Calculated properties

| compound | symmetry | system | theory | remark | result |
|---|---|---|---|---|---|
| gas-phase reaction Ni(dmamp)2 + H2O → Ni(OH)(dmamp) + Hdmamp | - | dmamp: 1-dimethylamino-2-methyl-2-propoxo | ωB97M(2)//PBE0-D3(BJ) | not checked against measurements; far from the other functionals; a ground state's spin is unsure | molar enthalpy of reaction, Δ_rH_m, at 298 K 145.8 kJ/mol |
| the aqueous equilibrium [Ti(OH)4(H2O)2] + NO3⁻ + H⁺ ⇌ [TiO(NO3)(OH)(H2O)3] + H2O | - | ligand, in any protonation state: nitrate | DLPNO-CCSD(T)/CBS//B3LYP-D4 plus ωB97M-V/SMD solvation with no outer waters and a literature proton hydration energy | not checked against measurements, and ωB97M-V/SMD's mean absolute error on binding constants is 8.1 log units | decadic logarithm of Keq at 25 °C 11.7 |
| NO adsorbate on (021)-oriented C49 TiSi2 terminated by its Si plane (lattice constants a < c < b) | - | - | rev-vdW-DF2 | the surface itself rearranges | nearest surface Si distance from adsorbate N 1.81 Å; nearest surface Ti distance from adsorbate N 2.11 Å; nearest surface Si distance from adsorbate O 1.77 Å; nearest surface Ti distance from adsorbate O 2.19 Å; N–O bond length in the adsorbate 1.50 Å |
| intact O2 molecule in the interstitial space of amorphous In–Ga–Zn oxide (In/Ga/Zn = 1/2/1) | - | charge -1, as a superoxide ion, with O bonded to In at 2.40 Å, and O bonded to Ga at 2.29 Å, In at 2.50 Å | r2SCAN | a learned potential made the glass | length of the O-O bond 1.326 Å; maximum harmonic wavenumber ν̃_max of the defect atoms, host held fixed 1181 cm^-1; average partial charge of that oxygen from Bader analysis -0.41 e |
| diamond cubic elemental silicon | - | tin–nitrogen defect pair (Sn_{Si}–N_{i}), q = +1, point group Cs | r2SCAN | the structure may be metastable in r2SCAN | N–Si separation averaged over 3 neighbours of the defect's nitrogen atom (64-site supercell, single-k-point sampling) 1.737 Å; total magnetic moment (spin contribution) 0 Bohr magnetons |
| gaseous Nb(OEt)4⁻ | - | anion of: tetraethoxoniobium | ωB97M-V//ωB97X-D3(BJ) | - | spin degeneracy of the electronic ground state 1 |
| two-atom system of uncharged V and Cs in free space | - | spin treatment: unrestricted, state: lowest found | scalar-relativistic LDA | unlike r2SCAN's | twice the total spin projection (2S_z) at 2 Å 4; twice the total spin projection (2S_z) at 2.8 Å 4 |
| CH adsorbed on Rh(111) precovered with 3.0 CHC per nm² | - | 1.01 nm² cell | optB88-vdW//rev-vdW-DF2 | the same calculation in rev-vdW-DF2 missed its lab check on clean surfaces | formation energy ΔEf with respect to gaseous CH4 and H2 0.72 eV; change in adsorption energy relative to the clean surface (positive = weaker binding) 0.06 eV |
| reaction Ir(C2H4)2Cp(g) + 49/4 O2(g) → Ir(s) + 9 CO2(g) + 13/2 H2O(g) | - | - | ωB97M-V with measured sublimation enthalpies | this method missed its lab check | enthalpy change of the reaction at 298 K -54.16 eV |
| reaction RuCl2(CO)3(g) + H2(g) → Ru(s) + 3 CO(g) + 2 HCl(g) | - | - | ωB97M-V with measured sublimation enthalpies | this method missed its lab check | enthalpy change of the reaction at 298 K 0.58 eV |
| bare monoclinic HfO2(-111) | - | C atom (in C2H6N; bonded to 3 H and N; C-N 1.45 Å) of reacted SiMe2(NMe2)2 (split into C4H12NSi (on Hf and O) and C2H6N (on Hf)), coverage 0.76 per nm² | PBEsol ΔSCF on r²SCAN+rVV10 geometries | its lab check passed, but had no case like this; other products may be lower | C 1s XPS peak position on a binding-energy scale zeroed at the adsorbate-free surface's vacuum level and calibrated with one measured line 290.40 eV |
| amorphous SiO2 film surface with an areal OH density of 4.1/nm² | - | reaction O-H* + HfCp2Cl2 → O-Hf(C5H5)2Cl* + HCl (HfCp2Cl2 = dichlorobis(cyclopentadienyl)hafnium) at a full inhibitor layer of (dimethylamino)trimethylsilane (bound by SiMe3(NMe2) + H* → SiC3H9* + C2H7N; 2.8 per nm²), in-plane cell area 1.45 nm² | ωB97M-V//r²SCAN+rVV10 | not checked against measurements; a higher saddle may lie on the way; one patch of a glass that a learned potential made; the slab has a lower form | TS energy relative to separated reactants 2.23 eV; reaction barrier from the adsorbed state 2.99 eV; TS energy on the inhibited surface relative to that on the uninhibited surface, each at its best site 2.66 eV |
| SnO2(110) (rutile, fluorinated, F coverage 9.3 nm⁻²) | - | reaction Sn* + 4 F* + HCl(g) → Sn vacancy + SnF3Cl(g) + HF(g) at a top Sn atom (originally bonded to 5 O and 1 F), 1.29 nm² slab cell | HSE06-D3(BJ)//r²SCAN+rVV10 | r2SCAN+rVV10 missed its lab check on which materials etch; sensitive to the slab's thickness | energy change of the overall reaction per etched atom 5.24 eV |
| platinum dialuminide | Fm-3m, no. 225 | fluorite phase, (001)[100] shear deformation with the remaining strain components free to relax | r2SCAN | - | minimum eigenvalue of the acoustic tensor at 7% shear strain 11.7 GPa; minimum eigenvalue of the acoustic tensor at 8.8% shear strain 11.0 GPa |
| a-InGaZnO (In:Ga:Zn = 2:1:1) | - | O atom (bonded to 3 In and 1 Zn; 2.79 Å from the defect) at interstitial H (charge +1; as a hydroxyl; nearest metals Zn at 2.4 Å, In at 2.6 Å, Zn at 2.6 Å, Ga at 2.7 Å and In at 2.8 Å) | r2SCAN | such values missed their lab check; a learned potential made the glass; includes a lasting rearrangement of the glass | ¹⁷O quadrupole coupling constant (C_Q) 1.52 MHz; ηQ 0.82 |
| gaseous HfF3(OH) | - | - | PBE0-D3(BJ) | - | r(Hf-F) between the central atom and the ligand 1.896 Å; r(Hf-O) between the central atom and the ligand 1.889 Å; IAO atomic charge at the Hf centre 1.90 e; central-atom Hf charge from Bader charge analysis 2.79 e |